DFT results

TlSe-type In0.5Ga0.5Te, at 2 GPa by r²SCAN => lattice constant a 8.293 Å, lattice constant c 6.694 Å, density 6.345 g/cm³, mean distance to the nearest neighbour 2.816 Å, shortest distance from In to its first shell of neighbours 3.347 Å, longest distance from In to its first shell of neighbours 3.492 Å
strontium indium iodide SrIn2I4 (space group C2/m, no. 12), -2.4% biaxial strain in the (010) plane by r2SCAN+rVV10 => lattice constant a 14.88 Å, lattice constant b 4.838 Å, lattice constant c 10.11 Å, density 4.815 g/cm³, mean distance to the nearest neighbour 3.204 Å, shortest distance from I to its first shell of neighbours 3.200 Å
CsTiO6I (space group P312), -1% biaxial strain in the (0001) plane by r²SCAN => lattice constant a 5.133 Å, lattice constant c 6.819 Å, density 4.307 g/cm³, mean distance to the nearest neighbour 2.023 Å, shortest distance from Ti to its first shell of neighbours 1.964 Å, longest distance from Ti to its first shell of neighbours 1.964 Å
carbonyl sulfide (space group R3m, no. 160), at 3 GPa by HSE06+D3 => lattice constant a 5.687 Å, lattice constant c 5.603 Å, density 1.907 g/cm³, mean distance to the nearest neighbour 1.288 Å, shortest distance from O to its first shell of neighbours 1.161 Å, longest distance from O to its first shell of neighbours 1.161 Å [experiment: COS (F0_2, R3m) at ambient pressure: a = 6.21, c = 5.87 Å (below 135 K)]